Computed values

| Compound | System | Theory | ZPE [eV] |
|---|---|---|---|
| gaseous AlBrI⁺ | singlet, cation of: bromoiodoaluminium | ωB97X-D3(BJ) | 0.068 |
| gaseous FeI3⁻ | quintet, anion of: iron triiodide | ωB97X-D3(BJ) | 0.052 |